DFT results

When a neutral As interstitial in CaCu6As2 (P4/mmm) (36-atom cell) is calculated with optPBE-vdW, the DOS near EF (about ±0.4 eV) is 0.319 states/eV per atom.
We ran MACE-MPA-0 (machine-learned potential) on the (10-10) surface of AlPtU (P-62m) (film thickness 17.8 Å) and found that its surface energy σ is 1.56 J/m^2.
We ran DFT (LDA) on Se incorporated on the Al sublattice in 2H-AlCuO2 (P6_3/mmc) (1 out of 8) (remark: doubtful: it includes the strain energy of another functional's geometry) and found that its substitution energy is 10.10 eV.
We ran DFT (r2SCAN) on Ga2Y8InMg5 (P4/mmm) (middle impurity pair) and found that its DOS near EF (about ±0.4 eV) is 0.730 states/eV per atom and its pair interaction energy (negative = attractive) is 0.038 eV.
We ran hybrid DFT (HSE06) on neutral antisite Te on the Se sublattice (site 1 of 2) in Cd4SSe2Te (Pma2) (32-atom supercell) and found that its average outward displacement of the defect's nearest neighbors is 0.131 Å and its maximum atomic displacement in the host lattice is 0.131 Å.
When SrRu2O6 (P-31m) is calculated with PBEsol+U, the V/N is 13.5 Å^3/atom.
When the (001) surface of Ni3La2Si2 (C2/m) (film thickness 5.9 Å) is calculated with PET-OMat-S (machine-learned potential), the surface energy σ is 1.30 J/m^2.
When the (100) surface of BeCN2 (I-4m2) (film thickness 14.8 Å) is calculated with WC (remark: doubtful: it includes the strain energy of another functional's geometry), the surface energy σ is 0.48 J/m^2.
We ran r2SCAN+D3(BJ) on a neutral Li interstitial in Hf2TiV2Se10 (P-3m1) (45-atom cell, from the pure elements) (remark: doubtful: it includes the strain energy of another functional's geometry) and found that its formation energy E_f is -2.04 eV.
When PtCs3O4 (I4/mmm) is calculated with hybrid DFT (HSE06), the calculated band gap is 0.00 eV.
We ran DFT (r2SCAN) on a neutral F monovacancy (next to 1 Cr) in GaCrAg2F8 (Cmmm) (24 atoms per supercell, pure elements as reference) and found that its formation energy E_f is 4.59 eV.
When Sn2FeNb6 (P31m) is calculated with hybrid DFT (HSE06), the DOS near EF (about ±0.4 eV) is 0.533 states/eV per atom.
We ran r2SCAN+SOC on Ga2MgGeN4 (I-42m) and found that its hole conductivity effective mass (directional harmonic mean) is 0.559 m_e.
When a neutral Ga monovacancy (4-fold site) in AlGa3Ir4Ca2 (P-4m2) (30 atoms per supercell, pure elements as reference) is calculated with hybrid DFT (HSE06) (remark: doubtful: it includes the strain energy of another functional's geometry), the formation energy E_f is 2.39 eV.
We ran r2SCAN+SOC on the (10-10) surface of La2Zn6Ge3 (P-62m) (6.6 Å film) (remark: doubtful: it includes the strain energy of another functional's geometry) and found that its surface energy σ is 1.05 J/m^2.
When Ni2Fe2ZrHf7As4 (Cm) is calculated with BEEF-vdW (remark: doubtful: it includes the strain energy of another functional's geometry), the E_form is -0.67 eV atom⁻¹.